Calculated properties

Q: What does r²SCAN+rVV10 give for the reaction H(surface) + HI(g) → I(surface) + H2(g) on mixed H/I-terminated Si(111), made from the one-H-per-top-Si-atom surface by replacing 5.2 H per nm² with I (1.15 nm² supercell) (remark: this method missed its lab check on metals)?
A: The cumulative average reaction energy up to this coverage, starting from zero is -0.85 eV and the ΔEr averaged over the coverage interval starting at 2.6 nm⁻² and ending at this coverage is -0.69 eV.

Q: What does r²SCAN+rVV10 give for single Co atom on freestanding pristine monolayer 1T-HfS2 (at its adsorption site)?
A: The QTAIM charge of Co is 0.42 e, the Hirshfeld atomic spin moment, Co is 1.35 μ_B, the total spin moment M_tot is 1 μ_B, the minimum Co–S separation is 2.18 Å and the minimum Co–Hf separation is 2.81 Å.

Task: estimate the rev-vdW-DF2 result for the reaction Ru(C2H5)Cp(CO)2* → Ru(C2H4)Cp(CO)2* + H* on Ru(10-11) (remark: this method puts whole depositions too far uphill; a ligand is bound by another atom than usual).
Answer: reaction energy for separately adsorbed reactants and products -1.92 eV

Q: What does DLPNO-CCSD(T)/CBS//B3LYP-D4 plus ωB97M-V/SMD solvation give for the aqueous-phase reaction of OH⁻ with Si(SiH3)2F-SiH3 (Si cluster model) that breaks the Si-Si bond (3 extra explicit H2O, [etchant] = 1 M, associative pathway) (remark: this method missed its lab check; in ωB97M-V/SMD it lies below a neighboring minimum, so is no barrier from that side)?
A: The Gibbs free energy of the first transition state (Si-O bond formation and H transfer) relative to the separated reactants at 25 °C is 26.9 kJ/mol.

Task: estimate the r²SCAN-D4//ωB97X-D3(BJ) result for the gas-phase dissociative electron attachment e⁻ + Pd(allyl)(OH) → Pd(OH) + allyl⁻ (remark: not checked against measurements).
Answer: 0 K thermochemical limit for the reaction 2.62 eV

Q: What does ωB97M-V//ωB97X-D3(BJ) give for the gas-phase dissociative electron attachment e⁻ + Cu(acac)(CNMe) → Cu(CNMe) + acac⁻ (CNMe: methyl isocyanide, acac: acetylacetonato) (remark: not checked against measurements)?
A: The 0 K thermochemical limit for the reaction is 1.70 eV.

Q: What does HISS give for an interstitially incorporated N2 molecule in amorphous gallium-zinc oxide (Ga:Zn molar ratio of 2:1) (located by a void, where at net charge 0 it sits as N2 in molecular form, one N free of metal bonds and the other forming a 2.34 Å Zn–N bond, electron chemical potential at the CBM, referred to gaseous N2) (remark: a learned potential made the glass; not checked against measurements; without dispersion; one site in one model)?
A: The defect formation energy, q = 0 is 0.81 eV.

Task: estimate the ωB97X-D3(BJ) result for the transition state of the gas-phase ligand exchange SiCl4 + Al(N(CH3)2)3 → SiCl3N(CH3)2 + Al(N(CH3)2)2Cl (on the singlet potential energy surface).
Answer: Si-Cl distance (breaking bond) 2.07 Å, Mayer bond order (MBO) of the Si–Cl bond being broken 1.06, Al-N distance (breaking bond) 1.83 Å, Mayer bond order (MBO) of the Al–N bond being broken 0.91, forming Si–N bond length 2.87 Å and Mayer bond order of the forming Si-N bond 0.13